First-principles data

At the r2SCAN level, the (110) surface of Ba2In2O5 (space group Ima2) (ending in half a plane of In over BaO, from the bulk band edges) shows an ionization potential of 3.90 eV.
At the r2SCAN level, the (110) surface of ZnBeSe$_2$ (space group Pna2$_1$) (ZnSe-terminated, with ZnSe beneath, from the bulk band edges) shows an ionization potential of 5.93 eV.
At the r2SCAN level, the (100) surface of Ag$_2$W$_2$O$_7$ (silver ditungstate) (space group P$\bar{1}$) (O-terminated, with O and O beneath, from the bulk band edges) shows an ionization potential of 6.57 eV.
According to r2SCAN, the (010) surface of NaBeB$_3$O$_6$ (space group Pna2$_1$) (O-terminated, with Be beneath, from the bulk band edges) has an ionization potential of 7.65 eV.